Simulation summary

Si0.5Ge0.5(100)-(2×1), with one Cl on each dimer atom, C atom (in C5H5; bonded to 2 C, and to Si of the surface) of reacted MgCp2 (turned into C10H10ClMg (with Cl from the slab, on Cl and Si)), coverage 0.82 per nm² / r²SCAN+rVV10 (remark: one random arrangement of the alloy; other products may be lower) / shortest C-C bond distance: 1.36 Å / upper end of the C–C bond-length range: 1.50 Å / bond length between adsorbate C and surface Si: 1.84 Å / perpendicular height above the outermost heavy atom of the adsorbate-free substrate: -0.3 Å
layered hexagonal (held flat) AlN with Ca on 8.33% of the cation sites and Zr on 8.33% of the cation sites, clamped to the wurtzite phase's (0001) plane at +1% biaxial strain, one quasi-random Al40Ca4Zr4N48 cell / r²SCAN+rVV10 / cell volume per cation: 20.45 Å^3 / unit-cell c/a ratio: 1.391 / average in-plane stress (positive = tensile, negative = compressive): -20.8 GPa
Nb2N [P-31m], Cl trapped at a vacancy of Nb, Cl next to 5 Nb and 4 N, including the vacancy's formation, Cl taken from HCl with release of H2, removed Nb referred to the pure element / r²SCAN+rVV10 on rescaled r²SCAN geometries (remark: not checked against measurements) / heat of solution without zero-point correction: 3.68 eV / solution energy including r2SCAN zero-point energy: 3.67 eV
surface reaction Ta(CH₃O)₅(NH)(ads) + H(ads) → Ta(CH₃O)₄(NH)(ads) + CH₃OH(ads) on N-terminated ε-TaN(101̄1) / harmonic transition-state theory on rev-vdW-DF2 (remark: this method missed its lab check on barriers; a much lower path may exist; further bonds break past the saddle) / base-10 logarithm of the per-site forward rate constant in s⁻¹ at 200 °C and unit coverages: -9.7 / base-10 logarithm of the per-site forward rate constant in s⁻¹ at 300 °C and unit coverages: -5.7 / base-10 logarithm of the per-site forward rate constant in s⁻¹ at 400 °C and unit coverages: -2.9 / log10 of the reverse rate constant in s⁻¹ at 300 °C, per site at unit coverages: -2.0
reaction Rh(CH2CHCHCH2)(Cp)* → Rh(cyclo[CCHCHCHCH])(CH2CHCHCH2)* + H* on Rh(211) precovered with 7.3 CO per nm², simulation cell of 1.78 nm² in the surface plane / harmonic transition-state theory on r²SCAN+rVV10//rev-vdW-DF2 (remark: the same calculation in rev-vdW-DF2 missed its lab check on clean surfaces' barriers; the slab's lower magnetic state isn't used; may be too fast, as any rise to the separated fragments isn't counted) / log10(k_f/s⁻¹) at 200 °C: 1.1 / log10(k_f/s⁻¹) at 300 °C: 3.2 / log10(k_f/s⁻¹) at 400 °C: 4.7 / log10 of the reactive sticking coefficient at 300 °C, neglecting site blocking by the layer: 0.0
reactant complex of the gas-phase protolysis ScCp2Cl + HCOOH → Sc(HCOO)CpCl + CpH, spin singlet / ωB97X-D3(BJ) / H-C internuclear distance for the bond formed in going from reactants to products: 3.67 Å / H-C Mayer bond order (bond formed by the reaction): 0.00
the gas-phase ligand exchange MoCp(CO)2(NO) + Al(CH3)3 → Mo(CH3)(CO)2(NO) + Al(CH3)2Cp / transition-state theory with Eckart tunneling on ωB97M-V//ωB97X-D3(BJ) (ωB97X-V for some structures) (remark: not checked against measurements) / base-10 logarithm of the high-pressure-limit probability of reaction per collision at 100 °C: -33.4 / base-10 logarithm of the high-pressure-limit probability of reaction per collision at 200 °C: -27.6 / base-10 logarithm of the high-pressure-limit probability of reaction per collision at 300 °C: -23.9 / base-10 logarithm of the high-pressure-limit probability of reaction per collision at 400 °C: -21.2
the product complex of the gas-phase abstraction ReCl5 + CH3 → ReCl4 + CH3Cl, quartet / ωB97M-V//ωB97X-D3(BJ) (remark: not checked against measurements; strong spin-orbit coupling is left out) / H(298 K) − ΣH(free reactants, 298 K): -166.4 kJ mol⁻¹